First-principles data

When Zr3SiO8 (space group P2/m) is calculated with DFT (PBEsol), the ΔEf is -3.18 eV atom⁻¹.
We ran DFT (PBEsol) on RuCoB2 (space group P21/m) and found that its ΔEf is -0.32 eV atom⁻¹.
We ran DFT (PBE) on NiRhPrGe₉ (space group C2/c, monoclinic) and found that its ΔEf is -0.14 eV atom⁻¹.
When MnPd (space group P4/mmm, tetragonal) is calculated with DFT (PBEsol), the ΔEf is -0.18 eV atom⁻¹.
We ran DFT (PBEsol) on MoTiK₂O₆ (space group P4/mmm, tetragonal) and found that its ΔEf is -2.37 eV atom⁻¹.
We ran SCAN on PdFe (space group Pm-3m, cubic) (remark: not the ground state; doubtful: it includes the strain energy of another functional's geometry) and found that its ΔEf is -0.09 eV atom⁻¹.
We ran DFT (PBEsol) on RuTiLa₂O₆ (space group P4/mmm, tetragonal) (remark: doubtful: it includes the strain energy of another functional's geometry) and found that its ΔEf is -2.68 eV atom⁻¹.
When Al₇Rh₃MoW (space group P312, trigonal) is calculated with MACE-MPA-0 (machine-learned potential), the ΔEf is -0.42 eV atom⁻¹.
When Ti₂TaHfO₈ (space group Pmmm, orthorhombic) is calculated with revTPSS (remark: doubtful: it includes the strain energy of another functional's geometry), the ΔEf is -3.00 eV atom⁻¹.
We ran rev-vdW-DF2 on Ga₂SeS (space group P-3m1, trigonal) (P-3m1 order with 17% unlike pairs) (remark: doubtful: it includes the strain energy of another functional's geometry) and found that its ΔEf is -0.65 eV atom⁻¹.
We ran DFT (PBEsol) on NbNi2Ga (space group P4/mmm) and found that its ΔEf is -0.34 eV atom⁻¹.
We ran MACE-MPA-0+D3(BJ) (machine-learned potential) on ZrSr₂GeO₆ (space group Pmm2, orthorhombic) and found that its ΔEf is -2.96 eV atom⁻¹.
We ran PET-OMat-S (machine-learned potential) on CoMnB (space group Pnma, orthorhombic) (remark: not the ground state) and found that its ΔEf is -0.34 eV atom⁻¹.
We ran PET-OMat-S (machine-learned potential) on PtPdSi2 (space group Pm) and found that its ΔEf is -0.60 eV atom⁻¹.
We ran rev-vdW-DF2 on an ultrathin sheet of WNbTe₄ and found that its ΔEf is -0.14 eV atom⁻¹.
When Ni₄ZrSrP₄ (space group C2/m, monoclinic) is calculated with SevenNet-l3i5 (machine-learned potential), the ΔEf is -0.84 eV atom⁻¹.
When orthorhombic PdGe is calculated with DFT (PBEsol), the ΔEf is -0.50 eV atom⁻¹.
We ran DFT (PBE) on ZnGeN₂ (space group P3m1, trigonal) (remark: doubtful: it includes the strain energy of another functional's geometry) and found that its ΔEf is 0.02 eV atom⁻¹.
We ran optB88-vdW on NiPt₂Pd (space group Pmmm, orthorhombic) and found that its ΔEf is -0.04 eV atom⁻¹.
When Zr4S2Se3Te3 (space group P3m1) is calculated with r²SCAN+rVV10, the ΔEf is -1.28 eV atom⁻¹.
We ran DFT (PBEsol) on TiNb₂HfSi₈ (space group Cm, monoclinic) and found that its ΔEf is -0.58 eV atom⁻¹.
When ZnThSe₃ (space group Cmcm, orthorhombic) is calculated with DFT (r2SCAN) (remark: doubtful: it includes the strain energy of another functional's geometry), the ΔEf is -1.45 eV atom⁻¹.
When VMnO₄ (space group Cmmm, orthorhombic) is calculated with DFT (PBE) (remark: doubtful: it includes the strain energy of another functional's geometry), the ΔEf is -2.08 eV atom⁻¹.
When AlGa₃NSb₃ (space group P3m1, trigonal) is calculated with DFT-LDA (remark: doubtful: it includes the strain energy of another functional's geometry), the ΔEf is 0.12 eV atom⁻¹.
We ran PBE+U on Nb₂V₂Zn₂O₉ (space group P-3c1, trigonal) and found that its ΔEf is -2.48 eV atom⁻¹.
We ran DFT (PBEsol) on FeCo (space group I4₁/amd, tetragonal) and found that its ΔEf is 0.07 eV atom⁻¹.
We ran DFT (PBEsol) on Ge2Bi2SeTe4 (space group Cm) and found that its ΔEf is -0.12 eV atom⁻¹.
We ran DFT-LDA on MoWO₆ (space group P4mm, tetragonal) (remark: doubtful: it includes the strain energy of another functional's geometry) and found that its ΔEf is -2.33 eV atom⁻¹.
When B2 MgLa (space group Pm-3m, cubic) is calculated with DFT (PBEsol), the ΔEf is -0.10 eV atom⁻¹. Measurements on it find a formation enthalpy of -0.126 eV/atom (298 K).
When cubic Laves phase LaAl2 (space group Fd-3m) is calculated with PW91 (remark: doubtful: it includes the strain energy of another functional's geometry), the ΔEf is -0.50 eV atom⁻¹. In the lab, LaAl2 (Fd-3m) shows a formation enthalpy of -150.7 kJ/mol.
When Ge₂TeSe (space group Pmc2₁, orthorhombic) is calculated with rev-vdW-DF2, the ΔEf is -0.18 eV atom⁻¹.
When NbW₃S₄Te₄ (space group Pm, monoclinic) is calculated with r²SCAN+D3(BJ), the ΔEf is -0.50 eV atom⁻¹.